{"compound": "Ag2 Au1", "space_group": "I4/mmm", "system": "neutral silver on the gold site (AgAu), 27-atom simulation cell", "method": "GGA-PBEsol", "DOS near EF (about ±0.4 eV) [states/eV per atom]": 0.270}
{"compound": "Al1 Cu7", "space_group": "Fm-3m", "system": "neutral hydrogen interstitial (Hᵢ), 32-atom simulation cell", "method": "r2SCAN+D3(BJ)", "DOS near EF (about ±0.4 eV) [states/eV per atom]": 0.268}
{"compound": "Ir1 W3", "space_group": "Pm-3n", "method": "r²SCAN", "DOS near EF (about ±0.4 eV) [states/eV per atom]": 0.919, "G_VRH [GPa]": 147.3, "E_VRH [GPa]": 385.6, "elastic stiffness constant C11 [GPa]": 652.7, "elastic stiffness constant C12 [GPa]": 178.4, "elastic stiffness constant C44 [GPa]": 106.0}
{"compound": "Al3 As1 B4 N6", "space_group": "R3m", "system": "nitrogen-site phosphorus (PN) (site 1 of 6), dopant: P, 4.17%", "method": "MS0", "DOS near EF (about ±0.4 eV) [states/eV per atom]": 0.042}
{"compound": "MnCo2In", "space_group": "Fm-3m", "method": "HSE06", "DOS near EF (about ±0.4 eV) [states/eV per atom]": 0.530, "spin polarization near EF [%]": -58.59, "highest spin moment of any atom [μB]": 3.808}
{"compound": "Fe3Si", "space_group": "Fm-3m", "system": "Ru substituting for Si, 1 in 8", "method": "GGA-PBEsol", "DOS near EF (about ±0.4 eV) [states/eV per atom]": 0.971, "spin polarization near EF [%]": 16.01, "net spin magnetisation per cell [μB]": 40.82, "highest spin moment of any atom [μB]": 2.485}
{"compound": "Rh1 Ru1 Ti1 Zn1", "space_group": "P4mm", "system": "neutral vacant titanium site (VTi), 32-atom simulation cell", "method": "r2SCAN+D3(BJ)", "DOS near EF (about ±0.4 eV) [states/eV per atom]": 0.630}
{"compound": "Co1 S2 Te1", "space_group": "R-3m", "system": "neutral cobalt on the sulfur site (CoS), 28-atom simulation cell", "method": "r²SCAN", "DOS near EF (about ±0.4 eV) [states/eV per atom]": 0.387}
{"compound": "Mo2RhPt", "space_group": "P4/mmm", "system": "neutral Rh-on-Mo antisite, 32-atom cell", "method": "GGA-PBEsol", "DOS near EF (about ±0.4 eV) [states/eV per atom]": 0.787}
{"compound": "C4 Ge7 Si1", "space_group": "P3m1", "system": "neutral vacant germanium site (VGe) (site 2 of 7), 36-atom simulation cell", "method": "r²SCAN", "DOS near EF (about ±0.4 eV) [states/eV per atom]": 0.147}
{"compound": "Al1 N3 Zr4", "space_group": "P6₃/mmc", "method": "N12", "DOS near EF (about ±0.4 eV) [states/eV per atom]": 0.279}
{"compound": "Pd3Tl2S2", "space_group": "R-3m", "system": "Sn substituting for Tl (8-fold site), 1 in 8", "method": "TM", "DOS near EF (about ±0.4 eV) [states/eV per atom]": 0.514}
{"compound": "cubic perovskite BaNbO₃", "space_group": "Pm-3m", "system": "barium-site yttrium (YBa), 1-in-8 replacement", "method": "GGA-PBEsol", "remark": "doubtful", "DOS near EF (about ±0.4 eV) [states/eV per atom]": 0.294}
{"compound": "Cu2 Zn1 Zr1", "space_group": "Fm-3m", "system": "neutral vacant zirconium site (VZr), 32-atom simulation cell", "method": "GGA-PBEsol", "DOS near EF (about ±0.4 eV) [states/eV per atom]": 0.506}
{"compound": "In6 Mg6 Sr1", "space_group": "C2/m", "system": "neutral vacant magnesium site (VMg) (site 2 of 2), 26-atom simulation cell", "method": "r2SCAN+D3(BJ)", "DOS near EF (about ±0.4 eV) [states/eV per atom]": 0.389}
{"compound": "Cu2 In1", "space_group": "Fd-3m", "method": "GGA-PBEsol", "remark": "doubtful", "DOS near EF (about ±0.4 eV) [states/eV per atom]": 0.279}
{"compound": "PtAuAg2", "space_group": "Pmm2", "system": "Ni substituting for Ag (next to 6 Ag, 4 Au and 2 Pt), 1 in 16", "method": "N12", "DOS near EF (about ±0.4 eV) [states/eV per atom]": 0.486}
{"compound": "Hf1 Mo2 N4 Nb1", "space_group": "P3m1", "system": "neutral vacant niobium site (VNb), 32-atom simulation cell", "method": "r2SCAN+SOC", "DOS near EF (about ±0.4 eV) [states/eV per atom]": 0.461}
{"compound": "Se8 Sn1 Ta1 Ti2", "space_group": "P3m1", "system": "neutral vacant selenium site (VSe) (site 5 of 8), 36-atom simulation cell", "method": "MS-B86bl", "DOS near EF (about ±0.4 eV) [states/eV per atom]": 0.309}
{"compound": "Ga2 La1", "space_group": "Fd-3m", "system": "gallium-site lead (PbGa), dopant: Pb, 25%", "method": "GGA-PBEsol", "DOS near EF (about ±0.4 eV) [states/eV per atom]": 0.522}
{"compound": "F3 Pd1", "space_group": "P321", "system": "palladium-site gold (AuPd) (site 1 of 2), 1-in-9 replacement", "method": "GGA-PBEsol", "DOS near EF (about ±0.4 eV) [states/eV per atom]": 0.390}
{"compound": "Al2 Co3 Hf1", "space_group": "P-3m1", "system": "neutral vacant hafnium site (VHf), 36-atom simulation cell", "method": "r2SCAN+rVV10", "DOS near EF (about ±0.4 eV) [states/eV per atom]": 0.545, "spin polarization near EF [%]": 11.89, "net spin magnetisation per cell [μB]": 8.589, "highest spin moment of any atom [μB]": 1.359}
{"compound": "beta-CoGa", "system": "sodium dopant on a cobalt site, 1 out of 16", "method": "GGA-PBEsol", "DOS near EF (about ±0.4 eV) [states/eV per atom]": 0.569, "spin polarization near EF [%]": 0.45, "net spin magnetisation per cell [μB]": 1.061, "highest spin moment of any atom [μB]": 0.342}
{"compound": "Ba2 Bi3 Ca4 F2", "space_group": "I4/mmm", "system": "neutral vacant bismuth site (VBi) (8-fold site), 33-atom simulation cell", "method": "r²SCAN", "DOS near EF (about ±0.4 eV) [states/eV per atom]": 0.586}